At the r²SCAN level, Ga substituting for Al near the a-Al2O3/a-InGaZn4O7 interface (5.1 Å into the amorphous Al2O3 from interface 2, at a site bonded to 5 O, Fermi level at the VBM of amorphous InGaZn4O7, against α-Ga and fcc Al) (remark: one site in one model; not checked against measurements) shows a formation energy of the defect with charge q = 0 of 2.95 eV. At the rev-vdW-DF2 level, Rh(CO) adsorbed on the Al/Rh-terminated (110) surface of RhAl precovered with Al at 11.9 nm⁻² (1.01 nm² cell) (remark: this method missed its lab check on clean surfaces) shows a formation energy w.r.t. Rh(s) + CH4(g) + H2O(g) + H2(g) of -0.30 eV and a weakening of adsorption relative to the clean surface (positive if weaker) of -2.04 eV. According to HSE06, interstitially incorporated H close to where the Al2O3 film meets the 4H-SiC(0001) substrate (3.8 Å into the amorphous Al2O3 from interface 2, the C face, (000-1), of 4H-SiC against Al2O3, bonded to 2 O at charge +1, bonded to 1 O at charge -1, Fermi level at the VBM of 4H-SiC, against H2 molecules) (remark: one site in one model; involves a charge that breaks a bond of the interface's own; the H stays a proton, with its electrons on the stack's own atoms; not checked against measurements) has a formation energy of the defect with charge q = -1 of 0.43 eV. At the RPBE//rev-vdW-DF2 level, atomic N adsorbed on Ir(100) (remark: the same calculation in rev-vdW-DF2 missed its lab check) shows a ΔE_form (ref. NH3(g) and H2(g)) of 1.03 eV. According to rev-vdW-DF2, CH2OH adsorbed on Ru(10-15) with a precoverage of 5.9 C2H5 nm⁻² (1.35 nm² cell) (remark: this method missed its lab check on clean surfaces; the layer rearranges into a higher form than its reference, and a lower one may exist; the layer has a lower arrangement that the search missed; the search may have missed a lower arrangement of the layer) has a ΔEf (vs. CH4(g), H2O(g), H2(g)) of 1.25 eV and a weakening of adsorption relative to the clean surface (positive if weaker) of 0.89 eV. At the rev-vdW-DF2 level, CH3C(O)CC(CH3)O adsorbed on Mo(110) precovered with 11.4 O per nm² (1.75 nm² cell) (remark: this method missed its lab check on clean surfaces; the layer has a lower arrangement that the search missed) shows a ΔEf (vs. CH4(g), H2O(g), H2(g)) of 3.76 eV. At the HISS level, interstitial H near the interface of amorphous Al2O3 on SnO(001) (0.0 Å into the SnO from interface 1, bonded to 1 O at charge +1, bonded to 1 Sn at charge -1, Fermi level at the VBM of SnO, against H2 molecules) (remark: one site in one model; includes a wider rearrangement of the stack; not checked against measurements) shows a formation energy of the defect with charge q = +1 of 0.36 eV. At the r²SCAN level, a Si vacancy near the interface of Al2O3 on Si(001) (8.6 Å into the Si from interface 2, the lower (001) face of Si against Al2O3, at a site bonded to 4 Si, Fermi level at the VBM of Si, against Si) (remark: one site in one model; a broken-symmetry spin state; not checked against measurements) shows a formation energy of the defect with charge q = 0 of 4.03 eV. At the HISS level, a single F-for-O substitution in an amorphous InGaZnO4 model obtained by cooling at 3 K ps⁻¹ (at an O site originally bonded to Zn at 2.02 Å, In at 2.07 Å, Zn at 2.10 Å, In at 2.12 Å, Fermi level at the conduction band minimum, against ½F2 and ½O2) (remark: a learned potential made the glass; not checked against measurements; one site in one model; includes a lasting rearrangement of the glass) shows a formation energy at charge +1 of -0.77 eV. According to optB88-vdW//rev-vdW-DF2, adsorbed COOH on Rh(100) (remark: the same calculation in rev-vdW-DF2 missed its lab check) has a ΔEf (vs. H2O(g), CH4(g), H2(g)) of 0.89 eV. According to HISS, a single oxygen vacancy near the interface between (100)-oriented orthorhombic HfO2 and the amorphous SiO2 beneath it (5.7 Å into the orthorhombic HfO2 from interface 2, at a site bonded to 3 Hf, Fermi level at the VBM of orthorhombic HfO2, against O2 molecules) (remark: one site in one model; not checked against measurements) has a formation energy of the defect with charge q = +1 of 2.29 eV, a formation energy of the defect with charge q = 0 of 7.05 eV, a formation energy of the defect with charge q = -1 of 13.18 eV and a formation energy of the defect with charge q = -2 of 19.26 eV. According to r2SCAN+rVV10//rev-vdW-DF2, TaCp adsorbed on Si-terminated TaSi2(10-12) precovered with 15.7 Si per nm² (1.53 nm² cell) (remark: the same calculation in rev-vdW-DF2 missed its lab check on clean surfaces; the layer has a lower arrangement that the search missed; the layer is metastable) has a formation energy relative to Ta(s), CH4(g) and H2(g) of 3.92 eV and a weakening of adsorption relative to the clean surface (positive if weaker) of -0.12 eV. According to r²SCAN, a silicon vacancy close to the Si(111)/SiO2 interface (7.8 Å into the Si from interface 2, at a site bonded to 4 Si, Fermi level at the VBM of Si, against Si) (remark: one site in one model; a nearby site is lower; a lower state of another sort isn't counted; not checked against measurements) has a formation energy of the defect with charge q = 0 of 3.95 eV and a formation energy of the defect with charge q = -1 of 4.53 eV. At the r2SCAN+rVV10//rev-vdW-DF2 level, CHCHCHCHCHCCHCH adsorbed on Al/Cu-terminated η2-CuAl(001) (axes b < c < a) (remark: the same calculation in rev-vdW-DF2 missed its lab check) shows a ΔE_form (ref. CH4(g) and H2(g)) of 10.51 eV. At the optB88-vdW//rev-vdW-DF2 level, adsorbed SiCH3 on Pt(111) (remark: the same calculation in rev-vdW-DF2 missed its lab check) shows a ΔEf (vs. CH4(g), SiH4(g), H2(g)) of -2.24 eV. According to RPBE//rev-vdW-DF2, SiH3SiHSiH3(ads) on Mo3Si(110) with Si termination and a precoverage of 8.9 Si/nm² (1.35 nm² cell) (remark: the same calculation in rev-vdW-DF2 missed its lab check on clean surfaces) has a ΔE_form (ref. SiH4(g) and H2(g)) of -0.20 eV.